Simulation summary

We ran rev-vdW-DF2//r2SCAN+rVV10 on the etch step (*Si)2(*SiH)Si(OH) + H2O(g) + NH3(g) → (*Si)(*SiH)Si(OH)2 + *SiH + NH3(g) (H2O breaking the Si-Si back bond, with NH3 as the proton's relay) on dimerized Si(100)-(2×1) with one terminal Si-H bond per dimer atom (1.18 nm² cell) (remark: r2SCAN+rVV10 missed its lab check on barriers; a higher saddle may lie on the way; the saddle covers only a later part of the step; the saddle covers only part of the step) and found that its reverse barrier (from the adsorbed products) is 1.24 eV.
When the reaction O-SiH2(NHtBu)* + NH3 → O-SiH2(NH2)* + tBuNH2 (co-reactant's ligand exchange; following O-H* + SiH2(NHtBu)2 → O-SiH2(NHtBu)* + tBuNH2; the grafted Si is bonded to one O of the surface) on OH-terminated α-cristobalite SiO2(101), 4.9 single SiOH/nm² (1.63 nm² cell) is calculated with r2SCAN+rVV10 (remark: this method missed its lab check on barriers; a higher saddle may lie on the way; a lower path may exist; the by-product is still bonded), the reverse barrier (from the adsorbed products) is 0.19 eV.